DFT results

crystal & space group & system & functional & remark & result \\
\hline
Ba$_3$LaO$_4$ & C2/m & - & HISS & - & frequency of the lowest Γ-point optical mode (negative values denote imaginary frequencies) 79.67 cm^-1 \\
Hg$_2$GaAl & C2/m & - & DFT (r2SCAN) & - & frequency of the lowest Γ-point optical mode (negative values denote imaginary frequencies) 34.37 cm^-1 \\
KZnP & P6$_3$/mmc & - & DFT (r2SCAN) & - & frequency of the lowest Γ-point optical mode (negative values denote imaginary frequencies) 59.80 cm^-1 \\
AlZr$_2$Sn & I4/mmm & - & MACE-MPA-0 (machine-learned potential) & - & frequency of the lowest Γ-point optical mode (negative values denote imaginary frequencies) 105.6 cm^-1 \\
FeCo$_3$Mn$_4$ & Im$\bar{3}$m & - & DFT (r2SCAN) & doubtful & frequency of the lowest Γ-point optical mode (negative values denote imaginary frequencies) 164.0 cm^-1 \\
LaNiO$_2$ & P4/mmm & biaxial ε$_∥$ = -2%, (100) plane & DFT (r2SCAN) & doubtful & frequency of the lowest Γ-point optical mode (negative values denote imaginary frequencies) 103.0 cm^-1 \\
Al$_5$AsSb$_4$ & Imm2 & at 2 GPa & DFT (r2SCAN) & - & frequency of the lowest Γ-point optical mode (negative values denote imaginary frequencies) 57.80 cm^-1; isotropic average of the lattice thermal conductivity tensor at 300 K 35.95 W m⁻¹ K⁻¹; average lattice thermal conductivity of the isotopically pure crystal at 300 K 36.67 W m⁻¹ K⁻¹ \\
Na$_2$Ag$_2$SeTe & P$\bar{6}$m2 & - & PET-OMAD-S (machine-learned potential) & - & frequency of the lowest Γ-point optical mode (negative values denote imaginary frequencies) -42.81 cm^-1 \\
GeGa$_2$O$_4$ & Ama2 & biaxial ε$_∥$ = +2%, (010) plane & DFT (r2SCAN) & - & frequency of the lowest Γ-point optical mode (negative values denote imaginary frequencies) 42.63 cm^-1; orientationally averaged electronic relative permittivity ε$_r$,∞ 3.540; directionally averaged long-wavelength refractive index 1.881 \\
rock-salt CdS & Fm-3m & -0.5% biaxial strain in the (110) plane & HISS & - & frequency of the lowest Γ-point optical mode (negative values denote imaginary frequencies) 127.0 cm^-1 \\
Co2C & Pnnm & +2.4% uniaxial strain along [100], other dimensions held & DFT-PBEsol & - & frequency of the lowest Γ-point optical mode (negative values denote imaginary frequencies) 129.5 cm^-1 \\
In$_3$AlP$_2$As$_2$ & P3m1 & uniaxial strain ∥ [1$\bar{1}$00]: -3% & hybrid DFT (HSE06) & - & frequency of the lowest Γ-point optical mode (negative values denote imaginary frequencies) 39.03 cm^-1 \\